BaTi2As2O [P4/mmm] | GGA-PBE | DOS within ~0.4 eV of EF: 0.589 states/eV per atom
GeSi4C [P3m1], Sb substituting for Ge, 1 in 4 | LAK | DOS within ~0.4 eV of EF: 0.102 states/eV per atom